According to r2SCAN, interstitial H at the coincidence interface of Si-terminated NiSi2(111) with Si-terminated 3C-SiC(111) (one solute atom per 1.13 nm², matched at 9:13 surface cells, rotated by 13.9°, SiC strained by 2.9% and 2.9%) (remark: not checked against measurements; an idealized interface, with no sites tried inside the SiC; the conductor would break within itself first; includes a transfer of charge that parted faces wouldn't have) has an E_seg^FS, interstitial solute from bulk NiSi2 to the SiC fracture surface (negative = bound) of -3.25 eV.